First-principles data

When a free-standing 2D crystal of indium monotelluride (InTe) (#166) (thickness of 2 layers) is calculated with HSE06+D3, the energy of cleavage is 0.17 J m-2.
We ran r2SCAN meta-GGA on a neutral vacant Ba site in BaIr₂Sn₂ (#139) (simulation box of 25 atoms) and found that its average nearest-neighbor outward relaxation at the defect site is 0.001 Å and its largest displacement of a host atom is 0.116 Å.